Computed values

Formula & Space group & Case & Method & Remark & Mean density of states in a window of roughly ±0.4 eV centred on EF [states/eV per atom] \\
\hline
AuAlSb4O12 & P2/m, #10 & +1.6% biaxial strain in the (010) plane, other dimensions held & AM05 & doubtful & 0.100 \\
Ta3Ni4 & R-3, #148 & - & PBE & - & 0.991 \\
WMo2N3 & P-6m2 & - & SCAN & doubtful: the average over energy may be far from the value at the Fermi level itself, and can even change the other way & 0.431 \\
LiCdC12 & P6/mmm, #191 & - & r2SCAN & doubtful: it relaxed to a cell whose proportions differ from the given one's by over 8% & 0.126 \\